Computed values

compound  system  theory  remark  result
SiH3Cl/NbSi2(10-12) (Si termination, CH3O precoverage 7.8 nm⁻²)  slab area 1.53 × 10⁻¹⁴ cm² per cell  RPBE//rev-vdW-DF2  the same calculation in rev-vdW-DF2 missed its lab check on clean surfaces; the surface itself rearranges; an adsorbed state may be short-lived; it may split as it lands  E_ads (negative if bound) 0.12 eV
Pt(MeCp)Me3 adsorbed on bare rutile TiO2(110)  coverage 0.87 per nm², intact  HSE06-D3//r2SCAN+rVV10  not checked against measurements; depends on the slab's thickness  adsorption energy E_ads (negative = exothermic) -1.43 eV